DFT results

| Formula | Space group | Method | Remark | Highest phonon wavenumber at q = 0 (without LO–TO splitting) [cm-1] |
|---|---|---|---|---|
| Ga2Al2SbAs3 | #115 | DFT-PBEsol | without LO-TO splitting | 369 |
| Pb3Hf2NbO9 | P4/mmm | SevenNet-l3i5 (machine-learned potential) | without LO-TO splitting | 638 |